First-principles data

## Rh2PtNiAl4 (R-3m)
PET-OMat-S (machine-learned potential) results
average volume per atom: 13.5 Å3/atom

## Ti$_3$C$_2$N (I4/mmm)
MS-PBEl results
average volume per atom: 10.0 Å3/atom

## SnZrBa$_2$O$_6$ (Fm$\bar{3}$m), at p = 6 GPa
rigid-ion Morse (force field) results
average volume per atom: 13.9 Å3/atom

## In$_3$Ni$_2$CuMg$_3$ (P$\bar{6}$2m)
optPBE-vdW results
average volume per atom: 17.8 Å3/atom